compound & case & theory & remark & electric displacement at the centre of the film [μC/cm2] \\
\hline
shorted ferroelectric capacitor with P4mm KNbO$_3$(001) meeting the terminal Co plane of CoAl(001) at both interfaces & 17 cation layers, KO-terminated, CsCl-type CoAl strained to match the film, abrupt interfaces, single domain & r2SCAN+rVV10 & not checked against measurements; sensitive to spin; carriers spilled into the film in r2SCAN+rVV10, so barriers and fields reflect a pinned band edge, not the interface & 26.3 \\
metal–ferroelectric–metal stack (P4mm KNbO$_3$ (001) film, TiN (001) electrodes, short-circuited) & 17 cation planes thick, ending in NbO2, rock-salt TiN strained to fit the film, abrupt single-domain model & r2SCAN+rVV10 & not checked against measurements; the electrode is strained by up to 6.0%; sensitive to the k-mesh; carriers spilled into the film in r2SCAN+rVV10, so barriers and fields reflect a pinned band edge, not the interface & 32.5 \\
Cr(001)/P4mm-BaTiO$_3$(001)/Cr(001) junction in short circuit & 17 cation planes thick, ending in BaO, bcc Cr strained to fit the film, abrupt single-domain model, polarity named as it started & r2SCAN+rVV10 & not checked against measurements; the film lost most of its polarization as it relaxed; carriers spilled into the film in r2SCAN+rVV10, so barriers and fields reflect a pinned band edge, not the interface; rough, as the potential in the film isn't linear & 5.7 \\
parallel-plate capacitor of wurtzite-type ZnO(0001) with both Pd(111) plates grounded & monodomain ferroelectric 8 cation layers thick, fcc Pd constrained to its in-plane lattice, abrupt interfaces & r2SCAN+rVV10 & not checked against measurements; sensitive to spin; a band edge is near the Fermi level in r2SCAN+rVV10, so carriers may spill into the film & 85.9 \\
a shorted capacitor of tetragonal (P4mm) PbTiO3 (001) between MoO2-ended SrMoO3(001) electrodes & 17 cation planes thick, ending in PbO, cubic perovskite SrMoO3 strained to fit the film, abrupt single-domain model & r2SCAN+rVV10 & not checked against measurements; sensitive to the k-mesh; carriers spilled into the film in r2SCAN+rVV10, so barriers and fields reflect a pinned band edge, not the interface & 68.6 \\
orthorhombic (Pca2_1) ZrO$_2$(001) ferroelectric capacitor with O-terminated RuO$_2$(100) electrodes at zero bias & 8 cation planes thick, rutile RuO2 strained to fit the film, abrupt single-domain model, polarization counted from cubic fluorite, polarity named as it started & r2SCAN+rVV10 & not checked against measurements; the film's middle turned into the tetragonal phase; an electrode reconstructed; sensitive to spin & 2.9 \\
a shorted capacitor of tetragonal (P4mm) BaTiO3 (001) between SrO-ended SrRuO3(001) electrodes & 17 cation planes thick, ending in TiO2, at -0.6% biaxial strain, cubic perovskite SrRuO3 strained to fit the film, abrupt single-domain model & r2SCAN+rVV10 & not checked against measurements; sensitive to spin & 24.6 \\
metal–ferroelectric–metal stack (P4mm KNbO$_3$ (001) film, TiC (001) electrodes, short-circuited) & 17 cation planes thick, ending in KO, rock-salt TiC strained to fit the film, abrupt single-domain model & r2SCAN+rVV10 & not checked against measurements; the electrode is strained by up to 8.1%; sensitive to the k-mesh; carriers spilled into the film in r2SCAN+rVV10, so barriers and fields reflect a pinned band edge, not the interface & 17.1 \\
P4mm PbTiO$_3$(001) ferroelectric capacitor with RuO$_2$-terminated SrRuO$_3$(001) top and bottom electrodes in short circuit & 17 cation planes thick, ending in PbO, cubic perovskite SrRuO3 strained to fit the film, abrupt single-domain model, with Sr in place of all the outermost cations at its top interface, polarized away from the top interface & r2SCAN+rVV10 & not checked against measurements; sensitive to spin; a band edge is near the Fermi level in r2SCAN+rVV10, so carriers may spill into the film & 51.1 \\
parallel-plate capacitor of wurtzite-type GaN(0001) with both Al(111) plates grounded & 8 cation planes thick, fcc Al strained to fit the film, single domain & r2SCAN+rVV10 & not checked against measurements; an electrode reconstructed; an interface reacted; sensitive to the k-mesh & 134.7 \\